We ran DFT-PBEsol on a (11-20) film of tantalum nitride (t ≈ 7 Å, outermost Ta atoms replaced with V) and found that its average nearest-neighbor distance is 2.085 angstrom, its z_max − z_min of the atomic positions is 5.428 angstrom and its nearest-neighbour distance from a substitution site to the rest of the slab is 1.959 angstrom.
We ran DFT-PBEsol on the (001) surface plane of Ag2Au3 (space group Immm) (7.2 Å thick layer) and found that its average nearest-neighbor distance is 2.806 angstrom, its film thickness measured between the outermost atomic centers is 5.607 angstrom and its shortest nearest-neighbor distance is 2.804 angstrom.
We ran vdW-DF-cx on a neutral missing O atom in nickel oxide (space group R-3m) (calculated in a cell of 28 atoms) and found that its net spin magnetic moment per cell is 0.000 μ_B and its maximum local spin moment is 1.270 μ_B.
We ran r2SCAN+D3(BJ) on a neutral H interstitial in GaInSe2 (space group P-3m1) (calculated in a cell of 32 atoms) and found that its largest displacement of a host atom is 0.505 angstrom.
When the (11-20) surface plane of titanium arsenide (space group P63/mmc) (9.0 Å thick layer) is calculated with DFT-PBE (remark: doubtful: it includes the strain energy of another functional's geometry), the surface energy γ is 1.41 J/m2.
We ran DFT-PBE on a neutral Nb-on-Co antisite in Li2Co3NbO8 (space group P63mc) (28-atom cell) and found that its net spin magnetic moment per cell is 6 μ_B and its maximum local spin moment is 2.465 μ_B.
We ran DFT (r2SCAN) on the (11-20) surface plane of Pb2STe (space group R-3m) (4.4 Å thick layer) and found that its electron affinity (EA) is 3.19 eV.
When a neutral Hf-on-Zr antisite in CHf2N2Zr (space group P3m1) (calculated in a cell of 24 atoms) is calculated with DFT-PBE, the DOS within ~0.4 eV of E_F is 0.287 states/eV per atom.